First-principles data

crystal & case & theory & remark & result \\
\hline
Cl at the Σ9 (221)[1-10] symmetric tilt grain boundary in bcc Mo & substituting for Mo 1.9 Å from the boundary plane, one solute atom per 0.89 nm² & DFT (r2SCAN) & this method missed its lab check & segregation energy from a substitutional site in bulk Mo (negative if bound) -2.31 eV \\
W at the coincidence-site interface joining Mo(001) to TiN(001) & interfacial solute density of one atom per 0.79 nm², 8:9 surface cells in coincidence at 45°, TiN side strained by -0.7% and -0.7% & DFT (PBEsol) & not checked against measurements; an idealized interface, with no sites tried inside the TiN & segregation energy from a substitutional site in bulk Mo (negative if bound) (most stable site) 0.16 eV \\
Si at the Mo(110)/β-Si$_3$N$_4$(0001) coincidence interface & substitutional at the most loosely packed Mo site, 1.05 nm² per solute, 15:2 supercell matching, rotation 19.5°, in-plane strain in Si$_3$N$_4$ of 3.6% and 1.5% & DFT (r2SCAN) & not checked against measurements; an idealized interface, with no sites tried inside the Si3N4 & segregation energy from a substitutional site in bulk Mo (negative if bound) -0.67 eV \\